DFT results

LAK gives a neutral Al interstitial in VAl12 in Im-3 (52-atom cell, Al-rich) (remark: doubtful: it includes the strain energy of another functional's geometry) a formation energy of 1.66 eV.

r2SCAN meta-GGA predicts that a neutral La vacancy in RbK2LaBr6 in R3 (40-atom cell, from the pure elements) has a formation energy of 11.88 eV.